formula & symmetry & system & method & result \\
\hline
hcp cobalt & - & (0001) facet, 17.8 Å thin film & DFT-PBEsol & ⟨d$_{NN}$⟩ 2.410 Å; film thickness measured between the outermost atomic centers 15.78 Å; shortest interatomic distance 2.389 Å \\
CeAgSb$_2$ & P4/nmm & (1 0 0) facet, 4.4 Å thin film & DFT-PBEsol & ⟨d$_{NN}$⟩ 2.864 Å; film thickness measured between the outermost atomic centers 3.617 Å; shortest interatomic distance 2.726 Å \\
TiSnSe4 & P2/m & sheet, 1 layer & PBE+D3(BJ) & ⟨d$_{NN}$⟩ 2.597 Å; thickness t measured between outermost atomic centres 3.183 Å; lattice parameter along the a axis 3.593 Å; b 6.561 Å \\
PdAu$_2$ & I4/mmm & (0 0 1) facet, 18.1 Å thin film & DFT-PBE & ⟨d$_{NN}$⟩ 2.833 Å; film thickness measured between the outermost atomic centers 15.70 Å; shortest interatomic distance 2.827 Å \\